Calculated properties

ferroelectric orthorhombic HfO₂, Mg(Hf)-Ta(Hf) pair, charge -2, spin 1/2, about C1 symmetry, nucleus: Hf with 7 O at 2.05 to 2.25 Å, 3.56 Å from the atom with the most spin; hybrid DFT (HSE06) (remark: the electron may be partly the host's own); atomic spin population (Voronoi partitioning): 0.003 electrons; d-orbital spin population in the atom's PAW sphere: 0.003 electrons